{"formula": "the aqueous oxidation of the Ga-P bond of Ga(OH)2(H2O)-PH2 (a cluster model of GaP) by Cl2", "case": "3 further explicit waters, etchant at 1 mol/L, multistep oxidation", "xc": "ωB97M-V/SMD//B3LYP-D4", "remark": "this method missed its lab check; includes the metal's uptake of water; the metal may hold too few waters", "electronic energy of the intermediate relative to the separated reactants (with the bond whole and no new group other than water on the metal after the oxidant has split) [kJ/mol]": -309.6, "electronic energy of the second transition state relative to the separated reactants (Ga-P breaks) [kJ/mol]": -305.3}